a-SiO$_2$ with an OH site density of 4.1 sites/nm², reaction O-H* + Hf(MeCp)2Me(OMe) → O-Hf(MeCp)2(OMe)* + CH4 (Hf(MeCp)2Me(OMe) = methoxo(methyl)bis(methylcyclopentadienyl)hafnium) at a full inhibitor layer of butylphosphonic acid (bound by BuPO3H2 + OH* → PC4H10O3* + H2O; 3.4 per nm²), less one molecule per cell,, in-plane cell area 1.45 nm², pressure of the gas 10 Pa by transition-state theory on rev-vdW-DF2//r2SCAN+rVV10 (remark: not checked against measurements; a spectator ligand has slipped on or left its metal; one patch of a glass that a learned potential made; the slab has a lower form; with estimated vibrations) => log10 of the rate constant of the reaction from the adsorbed state in s⁻¹ (250 °C) -1.9